Computed values

crystal; symmetry; theory; result
cubic La₃Sb; Pm3̄m; linear response in PBEsol; total EPC strength 0.87
rhombohedral Ni₃P (trinickel phosphide); R3; r²SCAN; Fermi velocity (RMS average) 2.05 10⁵ m/s
orthorhombic Rb₂SnBi₂; Ibam; r2SCAN+rVV10; V/N 45 Å³ per atom
monoclinic CsNaV₂O₆; C2/c; r²SCAN; V/N 17 Å³ per atom
monoclinic LuTi₂O₅Br; Cm; r²SCAN; V/N 14 Å³ per atom
sulvanite-type copper niobium selenide; -; HSE06, of the electrons alone, at long wavelengths; "RI 2.430; birefringence Δn 0.000"
cubic ZrRe; Pm3̄m; r2SCAN+rVV10; V/N 18 Å³ per atom
monoclinic Hg₂Zn₂(SO₄)₃; C2/c; r²SCAN; calculated VBM–CBM gap 3.2 eV